With optB88-vdW//r²SCAN+rVV10, we obtain for tricarbonyl(trimethylenemethane)ruthenium adsorbed on a full inhibitor layer of HCOOH (bound by HCOOH + OH* → CHO2* + H2O; 1.4 per nm²), less one molecule per cell, on methylated a-SiO2 slab modeling SiOCH, bearing 2.8 Si-CH3 groups and 1.4 OH groups per nm² (1.45 nm² of surface per supercell) (remark: not checked against measurements; one patch of a glass that a learned potential made; the slab may have a lower form) a molecular adsorption energy, E(surface + molecule) − E(surface) − E(molecule) of -0.67 eV.